Computed values

PBEsol+DMFT run on NiSe2V2O10 [P-1], neutral missing vanadium atom (Va_{V}), 30-atom cell finished: largest lasting moment of a d shell in the paramagnet = 0.874 μB, largest instantaneous moment of a d shell = 1.466 μB
GGA-PBEsol run on Ca3Cu2Ga9 [C2/m], neutral missing gallium atom (VGa) (8-fold site), 28-atom cell finished: density of states within about 0.4 eV of the Fermi level = 0.326 states/eV per atom
r²SCAN run on HfTiMoCu [P4mm], neutral molybdenum-on-hafnium antisite (MoHf), 32-atom cell (remark: doubtful: a label or description may not fit the structure that was computed) finished: mean outward shift of the defect site's first shell of neighbours = -0.051 Å
PET-OMat-S (machine-learned potential) run on Ta3NbSe3S3 [Pm] finished: shear modulus (Hill average) = 42.33 GPa, Young's modulus (Hill average) = 107.6 GPa, highest zone-centre vibration of the computed cell = 387.0 cm⁻¹, energy of mixing from Nb4Se3S3 and Ta4Se3S3 in the Pm structure = -5.101 meV/atom, Poisson's ratio (Hill average) = 0.271, longitudinal speed of sound in a polycrystal = 4.035 km/s
BLYP run on BaAu11Zn [C2/m], indium replacing gold (InAu) (next to 8 Au and 2 Zn), 9.09% In (remark: doubtful: it relaxed to a cell whose proportions differ from the given one's by over 8%) finished: density of states within about 0.4 eV of the Fermi level = 0.289 states/eV per atom
vdW-DF-C09 run on Ti4VN4 [I4/m], (001) surface, 4.2 Å film finished: work function = 2.75 eV
HSE06 run on Sc2S3 [Fddd], (010) surface, 7.7 Å film finished: calculated smallest direct gap = 2.168 eV; vs experimental value: bulk Sc2S3 (Fddd): band gap = 2.8 eV
r²SCAN run on BaPdSi3 [I4mm], (100) surface, 4.4 Å film finished: surface energy = 0.81 J/m2
EAM (force field) run on Co3PtCu8Al2 [Pm] finished: shear modulus (Hill average) = 35.82 GPa, Young's modulus (Hill average) = 97.92 GPa, highest zone-centre vibration of the computed cell = 384.1 cm⁻¹, energy of mixing from Pt2Cu4Al and Co2Cu4Al in the R3m structure = -10.48 meV/atom, Poisson's ratio (Hill average) = 0.367, longitudinal speed of sound in a polycrystal = 4.373 km/s
HSE06 run on Ta2AuAl, (110) film, about 8 Å thick finished: work function = 4.48 eV
rMS-RPBEl run on AlB2-type uranium diboride finished: density of states within about 0.4 eV of the Fermi level = 0.962 states/eV per atom
mBEEF run on LaPd2GeSb [P4/nmm], (110) facet, 6.7 Å film finished: work function = 4.13 eV
HSE06 run on SrPd4In [F-43m], cobalt replacing palladium (CoPd), 1 in 16 finished: substitution energy = 0.28 eV
WC run on CaZnSn, (001) surface slab, about 8 Å thick (on the ordered crystal's own axes), with La for the outermost Ca finished: density of states within about 0.2 eV of the Fermi level = 0.303 states/eV per atom
r²SCAN run on Mn2CoGe [F-43m], Nb substituting for Ge, 1 in 8 finished: substitution energy = 0.44 eV
r²SCAN+rVV10 run on scheelite-type lutetium phosphate, (001) facet, 8.2 Å film finished: ionization energy = 7.62 eV
HSE06 run on CaAg2GaS4 [I-42m], (100) facet, 10.2 Å film finished: work function = 6.62 eV
GGA-PBEsol run on Sr4Mg3Ag [P4/mmm], (110) facet, 14.3 Å film finished: density of states within about 0.2 eV of the Fermi level = 0.861 states/eV per atom
GGA-PBEsol run on RuZn2Si, (10-10) surface slab, about 10 Å thick (on the ordered crystal's own axes), with Co for the outermost Ru finished: mean distance to the nearest neighbour = 2.354 Å, height between the outermost atoms = 8.693 Å, distance from a replaced site to the nearest atom of the rest of the film = 2.176 Å
GGA-PBEsol run on Zn2Si3O8 [C2/m], neutral missing zinc atom (VZn), 26-atom cell (remark: doubtful: the moment doesn't fit the electron count, so bands are partly filled on this k-mesh) finished: net spin moment of the cell = 1.131 μB, largest spin moment on one atom = 0.342 μB
LDA run on Li2Cu2TiS4 [I-42m], (001) facet, 5.6 Å film finished: calculated band gap = 1.71 eV
r²SCAN+rVV10 run on GaPO2S2 [P1], neutral copper interstitial (Cu_{i}), 36-atom cell, from the pure elements finished: defect formation energy = 2.23 eV
r²SCAN+D3(BJ)+SOC run on TiPt6Sn [P4/mmm], neutral titanium-on-tin antisite (TiSn), 32-atom cell, from the pure elements (remark: doubtful: it includes the strain energy of another functional's geometry) finished: defect formation energy = -1.83 eV
r²SCAN run on TiNb2Ge6 [C222], neutral missing germanium atom (VGe) (next to 5 Ge, 2 Nb and 3 Ti), 36-atom cell finished: mean outward shift of the defect site's first shell of neighbours = -0.040 Å, largest shift of a host atom = 0.265 Å
HSE06 run on CaAsSe3 [P1], carbon replacing arsenic (CAs) (site 1 of 2), 1 in 6 finished: calculated gap between filled and empty levels = 0.783 eV, net spin moment of the cell = 1 μB, largest spin moment on one atom = 0.260 μB
HSE06 run on Pb7Sn2 [P-31m] (remark: doubtful: it includes the strain energy of another functional's geometry) finished: energy of formation = 0.04 eV/atom
optB88-vdW run on CoPt3 [R-3m], (11-20) facet, 6.8 Å film (remark: doubtful: it includes the strain energy of another functional's geometry) finished: surface energy = 2.31 J/m2
r²SCAN run on Y2ZnIn [Fm-3m], (110) facet, 5.1 Å film finished: density of states within about 0.2 eV of the Fermi level = 0.949 states/eV per atom
LDA run on Ca3Cu2Zn2Sb4 [P-3m1], neutral zinc-on-copper antisite (ZnCu), 44-atom cell, from the pure elements (remark: doubtful: it includes the strain energy of another functional's geometry) finished: defect formation energy = 0.38 eV
GGA-PBEsol run on Cr2NbMoN4 [P3m1], (11-20) facet, 7.0 Å film finished: surface energy = 2.65 J/m2
r²SCAN run on HgGaAlS3Se [P1], neutral missing gallium atom (VGa), 35-atom cell finished: mean outward shift of the defect site's first shell of neighbours = 0.073 Å, largest shift of a host atom = 0.873 Å
PET-OMat-S (machine-learned potential) run on ordered Zr0.5Ti0.5As [R3m], (11-20) facet, 7.3 Å film finished: surface energy = 1.29 J/m2